Computed values

V2SiO6 (Cm) by r2SCAN+U -> maximum local magnetic moment 0.74 μ_B, magnetization 0.00 T, energy change from FM to the most stable non-FM ordering -21 meV per magnetic atom
MnGaAlS4 (P3m1) by r2SCAN+rVV10 -> volume per atom 20 Å3/atom
Zr2Nb4Fe7 (R-3m), (10-17) surface by r2SCAN meta-GGA -> surface energy per unit area 2.6 J m-2
ordered ZnSe0.875S0.125 (F-43m), light: 520, lifetime: 1, gap: HSE06, bands: semilocal by HSE06, with r2SCAN's spin-orbit correction -> theoretical cell absorber Eg 2.28 eV
CaMnHf2Se6 (C2/m) by r2SCAN meta-GGA (remark: the magnetic order is undecided) -> net magnetization 0.2 μB/atom
chromium monoboride (Pnma) by r2SCAN meta-GGA -> ρ_calc 6.18 g/cm^3, decomposition energy (negative if stable) 32 meV per atom, cohesive energy per atom 5.23 eV atom⁻¹, N(EF) 0.87 per eV per atom [experiment: CrB (Cmcm): density = 6.1 g/cm³ (288 K)]
ordered Hf0.5Ti0.5CrGe (P-62m) by r2SCAN meta-GGA -> theoretical band-gap energy 0.0 eV
HfSb (P213) by r2SCAN meta-GGA -> bulk modulus B 117 GPa